Calculated properties

At the r²SCAN+rVV10 level, a wurtzite Al$_{0.67}$Sc$_{0.33}$N(0001) film sandwiched between Ti-terminated TiN(111) electrodes under short-circuit conditions (8 cation layers, zigzag-chain ordered alloy, rock-salt TiN lattice-matched to the film, abrupt monodomain, interfacial electrode metal plane at the top interface substituted by Ta, polarization directed toward the top interface) (remark: not checked against measurements; the electrode is strained by up to 5.6%) shows an out-of-plane polarization at the film center normalized to the bulk value of 105 %.

At the r²SCAN+rVV10 level, the short-circuited Ti/wz-Al$_{0.86}$B$_{0.14}$N/Ti heterostructure with all layers (0001)-oriented (single-domain film 8 cation planes thick, less abundant cation ordered in zigzag chains, hexagonal close-packed titanium strained to match the film) (remark: not checked against measurements; an electrode reconstructed; an interface reacted) shows an out-of-plane polarization at the film center normalized to the bulk value of 101 %.

According to r²SCAN+rVV10, the short-circuited ZrB$_2$/wz-Al$_{0.75}$Y$_{0.25}$N/ZrB$_2$ heterostructure (Zr-terminated electrodes, all layers (0001)-oriented) (abrupt-interface single-domain slab with 8 cation planes, minority cations forming ordered zigzag chains, film lattice imposed in plane on AlB$_2$-type ZrB$_2$) (remark: not checked against measurements; the electrode is strained by up to 5.6%; carriers spilled into the film in r2SCAN+rVV10, so barriers and fields reflect a pinned band edge, not the interface) has an out-of-plane polarization at the film center normalized to the bulk value of 107 %.

At the r²SCAN+rVV10 level, a shorted capacitor of wurtzite AlN (0001) between Cr(001) electrodes (8 cation planes thick, bcc Cr strained to fit the film, abrupt single-domain model) (remark: not checked against measurements) shows an out-of-plane polarization at the film center normalized to the bulk value of 100 %.